DFT results

Q: What does PBEsol on HSE06 geometries give for the (Cl<sub>C</sub> + Si<sub>C</sub>) complex in 4H-silicon carbide (4H polytype, charge +2, spin 1/2, on the hexagonal site of C and the quasi-cubic site of C, about Cs symmetry, nucleus: Si with 4 Si at 2.13 to 2.17 Å, part of the defect, 3.41 Å from the atom with the most spin) (remark: the isotropic part lacks core polarization)?
A: The Fermi-contact hyperfine coupling a for silicon-29 is 0.91 MHz and the anisotropic HF interaction constant b for ²⁹Si (defined by A∥ = a + 2b) is -0.16 MHz.

Task: estimate the DD-PBE0 on HSE06 geometries result for the (Au<sub>Si</sub> + Bi<sub>Si</sub>) complex in silicon-I (charge -1, spin 1/2, about C1 symmetry, nucleus: Si with 4 Si at 2.36 to 2.37 Å, 5.93 Å from the atom with the most spin) (remark: the isotropic part lacks core polarization).
Answer: Fermi-contact hyperfine coupling a for silicon-29 -16.3 MHz and anisotropic HF interaction constant b for ²⁹Si (defined by A∥ = a + 2b) -3.59 MHz